Calculations on intermetallic AgSn₂ (I4/mcm, no. 140) with PET-OMAD-S (machine-learned potential) yield a volume of 22.8 Å³ per atom.

With DFT (PBEsol), we obtain for the barium cadmium sulfide BaCd₃S₄ (P4/mmm, no. 123) (at 2 GPa) a volume of 22.4 Å³ per atom.

Calculations on intermetallic ScZr₂Zn₆ (P6/mmm, no. 191) with AM05 yield a density of states within about 0.2 eV of the Fermi level of 0.708 states/eV per atom.

Calculations on Sr2AlVO6 (Fm-3m) with PET-MAD-S 1.6 (machine-learned potential) yield a lowest optical phonon at the zone centre (negative if imaginary) of 143.9 cm⁻¹.